Simulation summary

Compound, Space group, System, Method, Remark, Result
Sr3Bi2, R-3c, "substitutional tin impurity at the bismuth site, site fraction 1/12", DFT (PBEsol), -, computed HOMO-LUMO gap 0.000 eV
Bi2Sb4S2Te7, P3m1, "neutral antimony-on-sulfur antisite (6-fold site), supercell of 45 atoms", HSE06+D3(BJ), "doubtful: a missing or small moment may come from starting with too little spin, or none", computed HOMO-LUMO gap 0.000 eV
In4GaN5, R3m, "O substituting for N (site 5 of 5), 1 in 15", DFT (r2SCAN), -, computed HOMO-LUMO gap 0.000 eV
LiBa2CuP2, P-6m2, "substitutional cadmium impurity at the lithium site, site fraction 1/4", PBE0, "doubtful: a missing or small moment may come from starting with too little spin, or none", computed HOMO-LUMO gap 0.000 eV; net spin magnetization integrated over the cell 0.000 μB; max. atomic spin moment ms 0.000 μB
TiSn3S7Se, R3m, "Bi substituting for Sn, 1 in 6", HSE03, -, computed HOMO-LUMO gap 0.000 eV
Mg2Si, Fm-3m, "Zr substituting for Mg, 3.85% Zr", hybrid DFT (HSE06), -, computed HOMO-LUMO gap 0.000 eV
α-Zn3V2O8, -, "substitutional arsenic impurity at the zinc site (site 1 of 2), site fraction 1/6", r²SCAN50, -, computed HOMO-LUMO gap 6.980 eV; net spin magnetization integrated over the cell 1 μB; max. atomic spin moment ms 0.788 μB
Hg2STe, I-42d, -, HSE03, -, computed HOMO-LUMO gap 0.000 eV
Ga7AlN6P2, Cm, "neutral Al-on-Ga antisite (site 6 of 7), 32-atom cell", rev-vdW-DF2, -, computed HOMO-LUMO gap 0.000 eV
Mg3BN3, P4/mmm, "substitutional antimony impurity at the magnesium site (5-fold site), site fraction 1/24", DFT (r2SCAN), -, computed HOMO-LUMO gap 0.000 eV
BaMg2Sb2, I4/mmm, "substitutional lithium impurity at the magnesium site, site fraction 1/18", DFT (PBEsol), -, computed HOMO-LUMO gap 0.000 eV
CrVP2O8F2, P-1, "neutral oxygen vacancy defect (site 1 of 4), supercell of 28 atoms", hybrid DFT (HSE06), -, computed HOMO-LUMO gap 2.465 eV; net spin magnetization integrated over the cell 8 μB; max. atomic spin moment ms 2.840 μB
Mg3Cd5Se8, Pm, "substitutional arsenic impurity at the selenium site (site 6 of 6), site fraction 1/16", hybrid DFT (HSE06), -, computed HOMO-LUMO gap 1.051 eV; net spin magnetization integrated over the cell 1 μB; max. atomic spin moment ms 0.313 μB
AgGaSe2, P-4m2, "Zn substituting for Ga, 1 in 8", DFT (LDA), -, computed HOMO-LUMO gap 0.000 eV
Sn4Ge3Si9, Pm, "substitutional indium impurity at the tin site (next to 2 Si and 2 Sn), site fraction 1/8", DFT (r2SCAN), -, computed HOMO-LUMO gap 0.000 eV
MgIn2Se4, P-42m, "Sb substituting for Se, 1 in 16", DFT (PBEsol), -, computed HOMO-LUMO gap 0.171 eV
vysotskite (PdS), P42/m, "substitutional iron impurity at the palladium site (site 2 of 3), site fraction 1/16", r²SCAN+rVV10, "doubtful: the run may have ended in a false, metastable or unconverged electronic or spin state", computed HOMO-LUMO gap 0.000 eV
cubic Sc2O3, Ia-3, "Si substituting for O, 1 in 24", DD-RSH-CAM, -, computed HOMO-LUMO gap 3.169 eV
CuHg2GaTe4, I-4, -, AM05, -, computed HOMO-LUMO gap 0.000 eV
Sn5Ge2Si9, P1, "neutral silicon-on-germanium antisite (next to 1 Ge, 1 Si and 2 Sn), supercell of 32 atoms", hybrid DFT (HSE06), -, computed HOMO-LUMO gap 0.072 eV
InGa7Sb8, Pmm2, "neutral Sb vacancy (site 4 of 6), 32-atom cell", hybrid DFT (HSE06), -, computed HOMO-LUMO gap 0.000 eV
Ga8As3Sb5, Amm2, -, optB86b-vdW, -, computed HOMO-LUMO gap 0.042 eV
CdHg3STe3, Pmm2, "substitutional gallium impurity at the cadmium site, site fraction 1/4", hybrid DFT (HSE06), -, computed HOMO-LUMO gap 0.000 eV
CaMgGe, P31m, "neutral germanium vacancy defect (next to 3 Ca and 6 Mg), supercell of 27 atoms", SCAN+rVV10, -, computed HOMO-LUMO gap 0.000 eV